Computed values

* adsorbate-free Pt(111) surface, ordered monolayer of the alcohol C18H38O (R-OH → RO* + ½ H2, R = octadecyl), Γ = 5 molecules nm⁻², 1/cell: BEEF-vdW on rev-vdW-DF2 geometries (remark: not checked against measurements) average reaction energy per adsorbate (uncoated surface and gas as reference, negative = favourable) -0.21 eV, work function of the bare surface 5.92 eV
* bare RuAl(110), ordered monolayer of the sulfonic acid C12H26O3S (R-SO3H → RSO3* + ½ H2, R = dodecyl), 3.19 molecules per nm², 2 per cell: BEEF-vdW on rev-vdW-DF2 geometries (remark: not checked against measurements; r2SCAN+rVV10's magnetism here may be an artefact) average reaction energy per adsorbate (uncoated surface and gas as reference, negative = favourable) -2.10 eV, work function of the bare surface 4.91 eV
* bare monoclinic WO3(001), ordered monolayer of the phosphonic acid C7H9O3P (R-PO(OH)2 → RPO3H* + H*, R = benzyl, H* on a surface anion), 3.69 molecules per nm², 2 per cell: rev-vdW-DF2 (remark: not checked against measurements; protons moved, so the layer isn't quite the equation's product) average reaction energy per adsorbate (uncoated surface and gas as reference, negative = favourable) -2.36 eV, areal reaction energy ΔE/A (uncoated surface and gas as reference, ΔE < 0 favorable) -8.7 eV/nm²
* adsorbate-free Cu(110) surface, ordered monolayer of the carboxylic acid C13H26O2 (R-COOH → RCOO* + ½ H2, R = dodecyl), Γ = 5.58 molecules nm⁻², 1/cell: BEEF-vdW on rev-vdW-DF2 geometries (remark: not checked against measurements; a thicker slab binds a little more weakly) average reaction energy per adsorbate (uncoated surface and gas as reference, negative = favourable) -1.41 eV
* bare CoSi2(111), ending in a Si-Co-Si trilayer, ordered monolayer of the phosphonic acid C12H27O3P (R-PO(OH)2 → RPO3H* + ½ H2, R = dodecyl), 3.28 molecules per nm², 2 per cell: rev-vdW-DF2 (remark: not checked against measurements) average reaction energy per adsorbate (uncoated surface and gas as reference, negative = favourable) -2.84 eV, areal reaction energy ΔE/A (uncoated surface and gas as reference, ΔE < 0 favorable) -9.3 eV/nm², work function of the bare surface 5.31 eV
* bare (101) surface of anatase TiO2, ordered monolayer of the phosphonic acid C12H24F3O3P (R-PO(OH)2 → RPO3H* + H*, R = 12,12,12-trifluorododecyl, H* on a surface anion), Γ = 2.58 molecules nm⁻², 1/cell: r2SCAN+rVV10 on rev-vdW-DF2 geometries (remark: not checked against measurements) average reaction energy per adsorbate (uncoated surface and gas as reference, negative = favourable) -3.48 eV
* clean TiN(100), ordered monolayer of the thiol C12H23F3S (R-SH → RS* + ½ H2, R = 12,12,12-trifluorododecyl), Γ = 3.2 molecules nm⁻², 2/cell: rev-vdW-DF2 (remark: not checked against measurements) average reaction energy per adsorbate (uncoated surface and gas as reference, negative = favourable) -2.10 eV, areal reaction energy ΔE/A (uncoated surface and gas as reference, ΔE < 0 favorable) -6.7 eV/nm², work function of the bare surface 3.18 eV
* adsorbate-free Ir(111) surface, ordered monolayer of the thiol C2H6S (R-SH → RS* + ½ H2, R = ethyl), Γ = 5.24 molecules nm⁻², 1/cell: BEEF-vdW on rev-vdW-DF2 geometries (remark: not checked against measurements; a thicker slab probably binds a little more strongly) average reaction energy per adsorbate (uncoated surface and gas as reference, negative = favourable) -1.32 eV
* bare WC(0001), ending in W, ordered monolayer of the phosphonic acid C18H39O3P (R-PO(OH)2 → RPO3H* + ½ H2, R = octadecyl), Γ = 3.42 molecules nm⁻², 1/cell: optB88-vdW on rev-vdW-DF2 geometries (remark: not checked against measurements) average reaction energy per adsorbate (uncoated surface and gas as reference, negative = favourable) -4.73 eV
* clean AlN(10-10), ordered monolayer of the alcohol C4H10O (R-OH → RO* + H*, R = butyl, H* on a surface anion), Γ = 3.24 molecules nm⁻², 1/cell: r2SCAN+rVV10 on rev-vdW-DF2 geometries (remark: not checked against measurements) average reaction energy per adsorbate (uncoated surface and gas as reference, negative = favourable) -3.81 eV
* adsorbate-free Ni(111) surface, ordered monolayer of the alcohol C4H10O (R-OH → RO* + ½ H2, R = butyl), Γ = 5.5 molecules nm⁻², 2/cell: BEEF-vdW on rev-vdW-DF2 geometries (remark: not checked against measurements) average reaction energy per adsorbate (uncoated surface and gas as reference, negative = favourable) -0.28 eV, work function of the bare surface 5.28 eV
* adsorbate-free Nb(110) surface, ordered monolayer of the phosphonic acid C8H19O3P (R-PO(OH)2 → RPO3H* + ½ H2, R = octyl), Γ = 4.34 molecules nm⁻², 1/cell: BEEF-vdW on rev-vdW-DF2 geometries (remark: not checked against measurements) average reaction energy per adsorbate (uncoated surface and gas as reference, negative = favourable) -3.13 eV, work function of the bare surface 4.68 eV
* bare Re(0001), ordered monolayer of the thiol C8H18S (R-SH → RS* + ½ H2, R = octyl), 4.36 molecules per nm², 2 per cell: r2SCAN+rVV10 on rev-vdW-DF2 geometries (remark: not checked against measurements) average reaction energy per adsorbate (uncoated surface and gas as reference, negative = favourable) -2.82 eV, work function of the bare surface 5.17 eV
* clean MgO(100), ordered monolayer of the amine C12H27N (R-NH2 → RNH2*, R = dodecyl), Γ = 3.25 molecules nm⁻², 2/cell: rev-vdW-DF2 (remark: not checked against measurements) average reaction energy per adsorbate (uncoated surface and gas as reference, negative = favourable) -1.53 eV, areal reaction energy ΔE/A (uncoated surface and gas as reference, ΔE < 0 favorable) -5.0 eV/nm²
* bare rutile SnO2(110), ordered monolayer of the phosphonic acid C11H26NO3P (R-PO(OH)2 → RPO3H* + H*, R = 11-aminoundecyl, H* on a surface anion), 2.33 molecules per nm², 1 per cell: rev-vdW-DF2 (remark: not checked against measurements; sensitive to the slab's thickness; protons moved, so the layer isn't quite the equation's product) average reaction energy per adsorbate (uncoated surface and gas as reference, negative = favourable) -4.53 eV, areal reaction energy ΔE/A (uncoated surface and gas as reference, ΔE < 0 favorable) -10.6 eV/nm²
* bare monoclinic HfO2(001), ordered monolayer of the alcohol C10H5F17O (R-OH → RO* + H*, R = 1H,1H,2H,2H-perfluorodecyl, H* on a surface anion), 3.79 molecules per nm², 1 per cell: rev-vdW-DF2 (remark: not checked against measurements; the surface may rebuild to a lower form) average reaction energy per adsorbate (uncoated surface and gas as reference, negative = favourable) -2.70 eV, areal reaction energy ΔE/A (uncoated surface and gas as reference, ΔE < 0 favorable) -10.2 eV/nm²